Crystal	System	Theory	Remark	Result
neutral Si–N hydrolysis of Si(NHSiH3)3-NH2 (Si3N4 cluster model) in water	associative reaction in pure water with 3 more waters included explicitly	LC-ωPBE-D3(BJ)/SMD//B3LYP-D4	this method missed its lab check; in ωB97M-V/SMD it lies below a neighboring minimum, so is no barrier from that side	free energy of the second transition state (Si–N bond breaking) relative to the isolated reactants at 25 °C 7.4 kJ mol⁻¹
the aqueous cleavage of the Si-N bond of Si(OH)3-N(SiH3)2 (a cluster model of silicon nitride) by water (helped by HF)	3 further explicit waters, etchant at 1 mol/L, associative path	r2SCAN-D4/SMD//B3LYP-D4	this method missed its lab check; in ωB97M-V/SMD it lies below a neighboring minimum, so is no barrier from that side	free energy of the second transition state (Si–N bond breaking and hydrogen transfer) with respect to the isolated reactants at 25 °C 47.1 kJ mol⁻¹
H3PO4-assisted hydrolysis of the Si–O bond in the SiO2 cluster model Si(OH)3-OSiF3 in aqueous solution	3 additional explicit water molecules, 1 M etchant, associative mechanism	LC-ωPBE-D3(BJ)/SMD//B3LYP-D4	this method missed its lab check; in ωB97M-V/SMD it lies below a neighboring minimum, so is no barrier from that side	free energy of the hydrogen-transfer transition state TS2 with respect to the isolated reactants at 25 °C 55.1 kJ mol⁻¹
the aqueous oxidation of the Ge-Si bond of Ge(SiH3)(OH)2-SiH3 (a cluster model of SiGe) by H2O2	6 further explicit waters, etchant at 1 mol/L, multistep oxidation	PBE0-D3(BJ)/SMD//B3LYP-D4	this method missed its lab check; no saddle was found, so a constrained structure stands in for it	free energy of the second transition state (Ge–Si bond breaking) relative to the isolated reactants at 25 °C 62.6 kJ mol⁻¹
oxidation of the Si–H bond in the SiGe cluster model Si(GeH3)F2–H by H2O2 in aqueous solution	stepwise oxidative pathway, 1 M etchant, 3 added explicit waters	ωB97M-V/C-PCM//B3LYP-D4	this method missed its lab check; probably too high, as this functional overestimates saddles with a long O-O bond	second transition-state free energy at 25 °C for oxygen–hydrogen bond formation with hydrogen transfer and cleavage of the Si–H and O–O bonds, referenced to infinitely separated reactants 102.9 kJ mol⁻¹
aqueous cleavage of the B-O bond of [B(OH)F2-OSiH3]⁻ (a cluster model of borosilicate glass) by acid hydrolysis with H3O⁺	reactants plus 3 explicit H2O, etchant conc. 1 M, dissociative mechanism	PBE0-D3(BJ)/SMD//B3LYP-D4	this method missed its lab check; no saddle was found, so a constrained structure stands in for it	Gibbs energy of the B–O bond-forming transition state (TS2) at 25 °C measured from the reactants at infinite separation 50.5 kJ mol⁻¹
HF-induced Si–O bond scission in Si(CH3)2(OH)–OSiH3 (low-k OSG cluster model) in water	3 additional explicit water molecules, 1 M etchant, associative mechanism	r2SCAN-D4/SMD//B3LYP-D4	this method missed its lab check; in ωB97M-V/SMD it lies below a neighboring minimum, so is no barrier from that side	free energy of the hydrogen-transfer transition state TS2 with respect to the isolated reactants at 25 °C 66.3 kJ mol⁻¹; ΔG(TS3, Si–O cleavage + H transfer) vs. separated reactants at 25 °C 65.7 kJ mol⁻¹
the aqueous cleavage of the Si-N bond of Si(OH)3-N(SiH3)2 (a cluster model of silicon nitride) by water (helped by H2PO4⁻)	3 further explicit waters, etchant at 1 mol/L, associative path	r2SCAN-D4/SMD//B3LYP-D4	this method missed its lab check; in ωB97M-V/SMD it lies below a neighboring minimum, so is no barrier from that side	free energy of the second transition state (Si–N bond breaking and hydrogen transfer) with respect to the isolated reactants at 25 °C 53.9 kJ mol⁻¹
splitting of Si(OH)3-OH at its Si-O bond by HF with water as the solvent	3 additional explicit water molecules, 1 M etchant, associative mechanism	r2SCAN-D4/SMD//B3LYP-D4	this method missed its lab check; in ωB97M-V/SMD it lies below a neighboring minimum, so is no barrier from that side	free energy of the hydrogen-transfer transition state TS2 with respect to the isolated reactants at 25 °C 20.2 kJ mol⁻¹
aqueous cleavage of the Si-O bond of Si(OH)3-OH by HF with acetic acid	reactants plus 3 explicit H2O, preformed etchant complex conc. 1 M, associative mechanism	r2SCAN-D4/SMD//B3LYP-D4	this method missed its lab check; in ωB97M-V/SMD it lies below a neighboring minimum, so is no barrier from that side	free energy of the hydrogen-transfer transition state TS2 with respect to the isolated reactants at 25 °C 17.7 kJ mol⁻¹
cleavage of the Si–Ge bond by aqueous OH⁻ in the SiH(OH)2-GeH3 cluster model of SiGe	3 additional explicit water molecules, 1 M etchant, associative mechanism	LC-ωPBE-D3(BJ)/SMD//B3LYP-D4	this method missed its lab check; in ωB97M-V/SMD it lies below a neighboring minimum, so is no barrier from that side	free energy of the second transition state (Si–Ge bond breaking) relative to the isolated reactants at 25 °C 24.7 kJ mol⁻¹
H3PO4-mediated splitting of the Hf–O bond in the HfF3-OSi(OH)3 cluster model of hafnium silicate in aqueous media	3 additional explicit waters, etchant concentration 1 mol/L, via initial coordination of the entering group to the metal	PBE0-D3(BJ)/SMD//B3LYP-D4	this method missed its lab check; in ωB97M-V/SMD it lies below a neighboring minimum, so is no barrier from that side; includes the metal's uptake of water; the metal may hold too few waters; forms with a further bridge, which can be much lower, were left out	free energy of the hydrogen-transfer transition state TS2 with respect to the isolated reactants at 25 °C -46.7 kJ mol⁻¹
Si–Si bond cleavage in the SiGe cluster model SiH(GeH3)2-SiH3 by F⁻ in aqueous solution	3 additional explicit water molecules, 1 M etchant, associative mechanism	LC-ωPBE-D3(BJ)/SMD//B3LYP-D4	this method missed its lab check; no saddle was found, so a constrained structure stands in for it	free energy of the second transition state (Si–Si bond breaking) with respect to the isolated reactants at 25 °C 124.3 kJ mol⁻¹
Si-N bond breaking by H2O (HF-assisted, aqueous, Si3N4 cluster model Si(OH)3-NHSiH3)	3 additional explicit water molecules, 1 M etchant, associative mechanism	LC-ωPBE-D3(BJ)/SMD//B3LYP-D4	this method missed its lab check; in ωB97M-V/SMD it lies below a neighboring minimum, so is no barrier from that side	free energy of the second transition state (Si–N bond breaking and hydrogen transfer) with respect to the isolated reactants at 25 °C 36.3 kJ mol⁻¹
the aqueous cleavage of the Ge-O bond of GeH2(SiH3)-OH (a cluster model of SiGe) by H3PO4	3 further explicit waters, etchant at 1 mol/L, associative path	ωB97M-V/C-PCM//B3LYP-D4	this method missed its lab check; no saddle was found, so a constrained structure stands in for it	free energy of the second transition state (Ge–O bond breaking) relative to the isolated reactants at 25 °C 9.9 kJ mol⁻¹
cleavage of the Si–Ge bond by aqueous F⁻ in the Si(SiH3)2(OH)-GeH3 cluster model of SiGe	3 additional explicit water molecules, 1 M etchant, associative mechanism	PBE0-D3(BJ)/SMD//B3LYP-D4	this method missed its lab check; no saddle was found, so a constrained structure stands in for it	free energy of the second transition state (Si–Ge bond breaking) relative to the isolated reactants at 25 °C 70.6 kJ mol⁻¹